Computed values

Within B3LYP-D4/C-PCM, the first activated complex formed as HF splits the zirconium–oxygen bond of ZrF3-OZr(OH)3 (a cluster mimicking ZrO2) in aqueous solution (3 further explicit waters, etchant at 1 mol/L, a path on which the metal first binds the new group; at this point: Zr-F forms and H transfer) is found to have a Zr-O distance (bond to the leaving group) of 1.948 Å, a magnitude of the imaginary frequency of 68 cm-1 and an angle between the forming bond and the bond to the leaving group of 70 degrees. the third stable intermediate on the aqueous HF2⁻ pathway for Zr-O bond breaking in Zr(OH)3-OZr(OH)3 as a cluster model of ZrO2 (1 further explicit water, etchant at 1 mol/L, a path on which the metal first binds the new group; at this point: with the bond whole and a new group other than water on the metal) was studied in B3LYP-D4/C-PCM, where its Zr-O distance (bond to the leaving group) equals 2.157 Å.